Calculated properties

* Zn<sub>4</sub>TeS<sub>3</sub> [R3m, no. 160]: Boltzmann equation in r²SCAN+rVV10 share of the lattice thermal conductivity that is tunnelling between modes at 300 K by the Boltzmann equation in r2SCAN 2.00 %, ratio of the best direction's lattice thermal conductivity to the worst's at 300 K by the Boltzmann equation in r2SCAN 1.43, lattice thermal conductivity in its worst direction at 300 K by the Boltzmann equation in r2SCAN 8.93 W/(m K), mean width of the phonons, as a share of their frequency, at 300 K by the Boltzmann equation in r2SCAN 1.80 %, mean lattice thermal conductivity at 300 K by the Boltzmann equation in r2SCAN 11.49 W/(m K), mean lattice thermal conductivity in r2SCAN with dispersion forces at 300 K in grains of 20 nm 2.66 W/(m K)
* BaMg<sub>2</sub>O<sub>3</sub> [Immm, no. 71]: Boltzmann equation in r²SCAN share of the lattice thermal conductivity that is tunnelling between modes at 300 K by the Boltzmann equation in r2SCAN 4.04 %, ratio of the best direction's lattice thermal conductivity to the worst's at 300 K by the Boltzmann equation in r2SCAN 1.41, lattice thermal conductivity in its worst direction at 300 K by the Boltzmann equation in r2SCAN 7.92 W/(m K), mean width of the phonons, as a share of their frequency, at 300 K by the Boltzmann equation in r2SCAN 1.84 %, mean lattice thermal conductivity in r2SCAN at 300 K 9.57 W/(m K)
* alpha-SrAl<sub>2</sub>O<sub>4</sub>: Boltzmann equation in r²SCAN share of the lattice thermal conductivity that is tunnelling between modes at 300 K by the Boltzmann equation in r2SCAN 20.46 %, ratio of the best direction's lattice thermal conductivity to the worst's at 300 K by the Boltzmann equation in r2SCAN 1.15, lattice thermal conductivity in r2SCAN at 300 K in the worst direction 2.51 W/(m K), mean width of the phonons, as a share of their frequency, at 300 K by the Boltzmann equation in r2SCAN 2.25 %, mean lattice thermal conductivity at 300 K by the Boltzmann equation in r2SCAN 2.73 W/(m K)
* zinc-blende MgSe [F-43m, no. 216]: Boltzmann equation in r²SCAN share of the lattice thermal conductivity that is tunnelling between modes at 300 K by the Boltzmann equation in r2SCAN 0.65 %, ratio of the best direction's lattice thermal conductivity to the worst's at 300 K by the Boltzmann equation in r2SCAN 1.00, lattice thermal conductivity in r2SCAN at 300 K in the worst direction 26.9 W/(m K), mean width of the phonons, as a share of their frequency, at 300 K by the Boltzmann equation in r2SCAN 0.75 %, mean lattice thermal conductivity at 300 K by the Boltzmann equation in r2SCAN 26.86 W/(m K)
* Mg3HgSe4 [P-43m]: Boltzmann equation in r²SCAN+rVV10 share of the lattice thermal conductivity that is tunnelling between modes at 300 K by the Boltzmann equation in r2SCAN 3.76 %, ratio of the best direction's lattice thermal conductivity to the worst's at 300 K by the Boltzmann equation in r2SCAN 1.00, lattice thermal conductivity in its worst direction at 300 K by the Boltzmann equation in r2SCAN 3.09 W/(m K), mean width of the phonons, as a share of their frequency, at 300 K by the Boltzmann equation in r2SCAN 1.80 %, mean lattice thermal conductivity at 300 K by the Boltzmann equation in r2SCAN 3.09 W/(m K)
* MgZn<sub>3</sub>Se<sub>4</sub> [P-43m, no. 215]: Boltzmann equation in r²SCAN share of the lattice thermal conductivity that is tunnelling between modes at 300 K by the Boltzmann equation in r2SCAN 1.57 %, ratio of the best direction's lattice thermal conductivity to the worst's at 300 K by the Boltzmann equation in r2SCAN 1.00, lattice thermal conductivity in its worst direction at 300 K by the Boltzmann equation in r2SCAN 13.24 W/(m K), mean width of the phonons, as a share of their frequency, at 300 K by the Boltzmann equation in r2SCAN 0.78 %, mean lattice thermal conductivity in r2SCAN at 300 K 13.2 W/(m K)
* LiTaO<sub>2</sub> [P6<sub>3</sub>/mmc, no. 194]: Boltzmann equation in r²SCAN share of the lattice thermal conductivity that is tunnelling between modes at 300 K by the Boltzmann equation in r2SCAN 0.38 %, ratio of the best direction's lattice thermal conductivity to the worst's at 300 K by the Boltzmann equation in r2SCAN 4.50, lattice thermal conductivity in its worst direction at 300 K by the Boltzmann equation in r2SCAN 8.01 W/(m K), mean width of the phonons, as a share of their frequency, at 300 K by the Boltzmann equation in r2SCAN 1.58 %, mean lattice thermal conductivity in r2SCAN at 300 K 26.68 W/(m K)
* Mg<sub>4</sub>CdS<sub>5</sub> [I-4m2, no. 119]: Boltzmann equation in r²SCAN share of the lattice thermal conductivity that is tunnelling between modes at 300 K by the Boltzmann equation in r2SCAN 1.13 %, ratio of the lattice thermal conductivity in r2SCAN at 300 K in the best direction to that in the worst 2.53, lattice thermal conductivity in r2SCAN at 300 K in the worst direction 5.95 W/(m K), mean width of the phonons, as a share of their frequency, in r2SCAN at 300 K 0.9 %, mean lattice thermal conductivity at 300 K by the Boltzmann equation in r2SCAN 12.03 W/(m K)
* Ca<sub>3</sub>Al<sub>2</sub>P<sub>4</sub> [C2/c, no. 15]: Boltzmann equation in r²SCAN share of the lattice thermal conductivity that is tunnelling between modes at 300 K by the Boltzmann equation in r2SCAN 13.00 %, ratio of the best direction's lattice thermal conductivity to the worst's at 300 K by the Boltzmann equation in r2SCAN 1.33, lattice thermal conductivity in its worst direction at 300 K by the Boltzmann equation in r2SCAN 2.20 W/(m K), mean width of the phonons, as a share of their frequency, at 300 K by the Boltzmann equation in r2SCAN 2.00 %, mean lattice thermal conductivity at 300 K by the Boltzmann equation in r2SCAN 2.64 W/(m K), mean lattice thermal conductivity in r2SCAN at 300 K in grains of 20 nm 1.4 W/(m K)
* AgGa<sub>3</sub>As<sub>2</sub>Se<sub>2</sub> [P-4m2, no. 115]: Boltzmann equation in r²SCAN share of the lattice thermal conductivity that is tunnelling between modes at 300 K by the Boltzmann equation in r2SCAN 5.00 %, ratio of the best direction's lattice thermal conductivity to the worst's at 300 K by the Boltzmann equation in r2SCAN 3.27, lattice thermal conductivity in its worst direction at 300 K by the Boltzmann equation in r2SCAN 0.95 W/(m K), mean width of the phonons, as a share of their frequency, at 300 K by the Boltzmann equation in r2SCAN 3.00 %, mean lattice thermal conductivity in r2SCAN at 300 K 2.38 W/(m K)
* Be<sub>2</sub>PN<sub>3</sub> [Cmc2<sub>1</sub>, no. 36]: Boltzmann equation in r²SCAN share of the lattice thermal conductivity that is tunnelling between modes at 300 K by the Boltzmann equation in r2SCAN 0.17 %, ratio of the best direction's lattice thermal conductivity to the worst's at 300 K by the Boltzmann equation in r2SCAN 1.42, lattice thermal conductivity in its worst direction at 300 K by the Boltzmann equation in r2SCAN 96.47 W/(m K), mean width of the phonons, as a share of their frequency, at 300 K by the Boltzmann equation in r2SCAN 0.20 %, mean lattice thermal conductivity at 300 K by the Boltzmann equation in r2SCAN 114.56 W/(m K)
* Zr3Te4S2 [P3m1]: Boltzmann equation in r²SCAN+rVV10 share of the lattice thermal conductivity that is tunnelling between modes at 300 K by the Boltzmann equation in r2SCAN 1.00 %, mean width of the phonons, as a share of their frequency, in r2SCAN with dispersion forces at 300 K 1.2 %
* Re2SeS3 [P-1]: Boltzmann equation in r²SCAN+rVV10 share of the lattice thermal conductivity that is tunnelling between modes at 300 K by the Boltzmann equation in r2SCAN 0.17 %, mean width of the phonons, as a share of their frequency, at 300 K by the Boltzmann equation in r2SCAN 0.31 %, mean lattice thermal conductivity at 300 K by the Boltzmann equation in r2SCAN 36.08 W/(m K)
* MgHgSn<sub>2</sub>As<sub>4</sub> [I-4, no. 82]: Boltzmann equation in r²SCAN+rVV10 share of the lattice thermal conductivity that is tunnelling between modes at 300 K by the Boltzmann equation in r2SCAN 2.89 %, ratio of the lattice thermal conductivity in r2SCAN with dispersion forces at 300 K in the best direction to that in the worst 1.19, lattice thermal conductivity in r2SCAN with dispersion forces at 300 K in the worst direction 2.10 W/(m K), mean width of the phonons, as a share of their frequency, in r2SCAN with dispersion forces at 300 K 1.9 %, mean lattice thermal conductivity at 300 K by the Boltzmann equation in r2SCAN 2.37 W/(m K)
* BaNd2ZnS5 [I4/mcm]: Boltzmann equation in r²SCAN share of the lattice thermal conductivity that is tunnelling between modes at 300 K by the Boltzmann equation in r2SCAN 19.00 %, ratio of the best direction's lattice thermal conductivity to the worst's at 300 K by the Boltzmann equation in r2SCAN 1.04, lattice thermal conductivity in its worst direction at 300 K by the Boltzmann equation in r2SCAN 1.37 W/(m K), mean width of the phonons, as a share of their frequency, at 300 K by the Boltzmann equation in r2SCAN 3.70 %, mean lattice thermal conductivity in r2SCAN at 300 K 1.4 W/(m K)
* Ag<sub>2</sub>CdSiTe<sub>4</sub> [I-42m, no. 121]: Boltzmann equation in r²SCAN share of the lattice thermal conductivity that is tunnelling between modes at 300 K by the Boltzmann equation in r2SCAN 9.56 %, ratio of the best direction's lattice thermal conductivity to the worst's at 300 K by the Boltzmann equation in r2SCAN 1.18, lattice thermal conductivity in its worst direction at 300 K by the Boltzmann equation in r2SCAN 0.88 W/(m K), mean width of the phonons, as a share of their frequency, at 300 K by the Boltzmann equation in r2SCAN 5.02 %, mean lattice thermal conductivity at 300 K by the Boltzmann equation in r2SCAN 0.99 W/(m K)
* pyrochlore La<sub>2</sub>Sn<sub>2</sub>O<sub>7</sub>: Boltzmann equation in r²SCAN share of the lattice thermal conductivity that is tunnelling between modes at 300 K by the Boltzmann equation in r2SCAN 5.86 %, ratio of the best direction's lattice thermal conductivity to the worst's at 300 K by the Boltzmann equation in r2SCAN 1.00, lattice thermal conductivity in its worst direction at 300 K by the Boltzmann equation in r2SCAN 7.23 W/(m K), mean width of the phonons, as a share of their frequency, in r2SCAN at 300 K 2.1 %, mean lattice thermal conductivity at 300 K by the Boltzmann equation in r2SCAN 7.23 W/(m K)
* spinel ZnGa2O4 [Fd-3m]: Boltzmann equation in r²SCAN share of the lattice thermal conductivity that is tunnelling between modes at 300 K by the Boltzmann equation in r2SCAN 3.30 %, ratio of the best direction's lattice thermal conductivity to the worst's at 300 K by the Boltzmann equation in r2SCAN 1.00, lattice thermal conductivity in its worst direction at 300 K by the Boltzmann equation in r2SCAN 23.68 W/(m K), mean width of the phonons, as a share of their frequency, in r2SCAN at 300 K 1.5 %, mean lattice thermal conductivity in r2SCAN at 300 K 23.68 W/(m K) [measured: thermal conductivity 22.1 W/(m K) (spinel, single crystal, 298 K)]
* sphalerite (ZnS): Boltzmann equation in r²SCAN+rVV10 share of the lattice thermal conductivity that is tunnelling between modes at 300 K by the Boltzmann equation in r2SCAN 1.15 %, ratio of the best direction's lattice thermal conductivity to the worst's at 300 K by the Boltzmann equation in r2SCAN 1.00, lattice thermal conductivity in its worst direction at 300 K by the Boltzmann equation in r2SCAN 38.64 W/(m K), mean width of the phonons, as a share of their frequency, at 300 K by the Boltzmann equation in r2SCAN 1.53 %, mean lattice thermal conductivity at 300 K by the Boltzmann equation in r2SCAN 38.64 W/(m K) [measured: thermal conductivity 27 W/(m K) (cubic, single crystal, undoped)]
* Al<sub>2</sub>BiAs [I-42d, no. 122]: Boltzmann equation in r²SCAN+rVV10 share of the lattice thermal conductivity that is tunnelling between modes at 300 K by the Boltzmann equation in r2SCAN 0.51 %, ratio of the best direction's lattice thermal conductivity to the worst's at 300 K by the Boltzmann equation in r2SCAN 1.18, lattice thermal conductivity in its worst direction at 300 K by the Boltzmann equation in r2SCAN 17.19 W/(m K), mean width of the phonons, as a share of their frequency, at 300 K by the Boltzmann equation in r2SCAN 0.35 %, mean lattice thermal conductivity in r2SCAN with dispersion forces at 300 K 19.26 W/(m K)
* Sr<sub>3</sub>As<sub>4</sub> [Fdd2, no. 43]: Boltzmann equation in r²SCAN+rVV10 share of the lattice thermal conductivity that is tunnelling between modes at 300 K by the Boltzmann equation in r2SCAN 8.56 %, ratio of the best direction's lattice thermal conductivity to the worst's at 300 K by the Boltzmann equation in r2SCAN 1.16, lattice thermal conductivity in its worst direction at 300 K by the Boltzmann equation in r2SCAN 1.69 W/(m K), mean width of the phonons, as a share of their frequency, in r2SCAN with dispersion forces at 300 K 1.6 %, mean lattice thermal conductivity in r2SCAN with dispersion forces at 300 K 1.84 W/(m K)
* β-Al<sub>2</sub>TiO<sub>5</sub> [Cmcm, no. 63]: Boltzmann equation in r²SCAN share of the lattice thermal conductivity that is tunnelling between modes at 300 K by the Boltzmann equation in r2SCAN 6.75 %, ratio of the lattice thermal conductivity in r2SCAN at 300 K in the best direction to that in the worst 1.15, lattice thermal conductivity in r2SCAN at 300 K in the worst direction 11.51 W/(m K), mean width of the phonons, as a share of their frequency, in r2SCAN at 300 K 2.4 %, mean lattice thermal conductivity at 300 K by the Boltzmann equation in r2SCAN 12.39 W/(m K) [measured: thermal conductivity 2 W/(m K)]
* MnAs2S4 [C2/m]: Boltzmann equation in r²SCAN+rVV10 share of the lattice thermal conductivity that is tunnelling between modes at 300 K by the Boltzmann equation in r2SCAN 13.00 %, mean width of the phonons, as a share of their frequency, at 300 K by the Boltzmann equation in r2SCAN 5.00 %
* Ba<sub>3</sub>ZnO<sub>4</sub> [R-3c, no. 167]: Boltzmann equation in r²SCAN+rVV10 share of the lattice thermal conductivity that is tunnelling between modes at 300 K by the Boltzmann equation in r2SCAN 18.56 %, ratio of the best direction's lattice thermal conductivity to the worst's at 300 K by the Boltzmann equation in r2SCAN 1.02, lattice thermal conductivity in its worst direction at 300 K by the Boltzmann equation in r2SCAN 2.21 W/(m K), mean width of the phonons, as a share of their frequency, at 300 K by the Boltzmann equation in r2SCAN 4.24 %, mean lattice thermal conductivity at 300 K by the Boltzmann equation in r2SCAN 2.23 W/(m K)